Simulation summary

- Mg5In (10-10) (P-62m), 4.8 Å film: revPBE (remark: doubtful) average DOS within approximately ±0.2 eV of the Fermi level 0.620 states/eV per atom
- CuZr2 (110) (I4/mmm), 9.0 Å film: DFT (LDA) average DOS within approximately ±0.2 eV of the Fermi level 1.294 states/eV per atom